Computed values

With PBEsol, we obtain for diffusion of Nb-site Mg via Nb vacancies in Nb (path: the lowest for long-range travel) an Em of 0.61 eV.

Calculations on Ir migration by the interstitial mechanism in TiN (Fm-3m) with r²SCAN (remark: not checked against measurements) yield a barrier to long-range 3D migration of 0.53 eV and a solution energy at the highest saddle point, relative to bulk Ir of 11.38 eV.

With r²SCAN, we obtain for diffusion of Be-site In via Be vacancies in wurtzite BeO (P6₃mc) (path: the lowest for long-range travel within one plane, charge -1) (remark: not checked against measurements) an Em of 2.17 eV.

With optB86b-vdW on r2SCAN geometries, we obtain for vacancy-assisted Zn migration in intermetallic RhAl (Pm-3m) (Al-site substitutional–vacancy pair, vacancy also on the Al site) (remark: not checked against measurements; activation energies built on it missed their lab check) a barrier to long-range 3D migration of 1.95 eV and an E_saddle,max (solute hops) − E_min (solute–vacancy pair) of 1.80 eV.

Calculations on Moᵢ migration in niobium boride (NbB₂) (P6/mmm) with HSE06 on r2SCAN geometries (remark: not checked against measurements; a hybrid on so coarse a k-mesh is unreliable in a metal) yield a migration barrier within the (001) plane of 2.40 eV.

With r²SCAN, we obtain for vacancy-assisted La migration in tantalum aluminum carbide (Ta₂AlC) (P6₃/mmc) (Al-site substitutional–vacancy pair, vacancy also on the Al site) (remark: not checked against measurements; an upper bound; activation energies built on it missed their lab check) a migration barrier within the (001) plane of 1.29 eV and an E_saddle,max (solute hops) − E_min (solute–vacancy pair) of 0.24 eV.

With PBEsol on r2SCAN geometries, we obtain for vacancy-assisted Re migration in niobium nitride (Nb₄N₃) (I4/mmm) (Nb-site substitutional–vacancy pair, vacancy also on the Nb site) (remark: not checked against measurements; activation energies built on it missed their lab check) a migration barrier within the (001) plane of 3.62 eV, an upper-bound activation energy for migration in three dimensions of 4.89 eV and an E_saddle,max (solute hops) − E_min (solute–vacancy pair) of 3.62 eV.

With optB86b-vdW on r2SCAN geometries, we obtain for Nbᵢ migration in hafnium nitride (HfN) (Fm-3m) (remark: not checked against measurements) a barrier to long-range 3D migration of 1.46 eV and a solution energy at the highest saddle point, relative to bulk Nb of 12.52 eV.

With RPBE, we obtain for diffusion of the interstitial C along the coincidence interface of NiAl(110) with N-terminated wurtzite AlN(000-1) (lattices matched 8:11 by surface cells, in-plane rotation 12.4°, AlN lattice strained to fit by 3.7% and -2.7%) (remark: the same calculation in r2SCAN missed its lab check; an idealized interface; some host atoms leave their sites in the lowest form) a ΔEm ([001]) of 1.56 eV, a ΔEm ([1-10]) of 1.14 eV, a lowest-direction migration energy relative to bulk of 0.73 eV and a migration barrier in the easiest direction minus the bulk's, plus the segregation energy of -0.90 eV.

With r2SCAN+rVV10, we obtain for diffusion of the interstitial O in bulk NiAl (remark: the same calculation in r2SCAN missed its lab check) a migration energy barrier of 0.06 eV.

Calculations on vacancy-assisted vanadium migration in zirconium boride (ZrB₂) (P6/mmm) (Zr-site substitutional–vacancy pair, vacancy also on the Zr site) with r²SCAN (remark: not checked against measurements; activation energies built on it missed their lab check) yield a migration barrier within the (001) plane of 5.55 eV, an upper-bound activation energy for migration in three dimensions of 8.23 eV and an E_saddle,max (solute hops) − E_min (solute–vacancy pair) of 4.80 eV.

With PBEsol on r2SCAN geometries, we obtain for vacancy-assisted Mo migration in intermetallic Ru₂Al₃ (I4/mmm) (Ru-site substitutional–vacancy pair, vacancy also on the Ru site) (remark: not checked against measurements; an upper bound; activation energies built on it missed their lab check) a migration barrier within the (001) plane of 3.22 eV, an upper-bound activation energy for migration in three dimensions of 7.48 eV and an E_saddle,max (solute hops) − E_min (solute–vacancy pair) of 2.60 eV.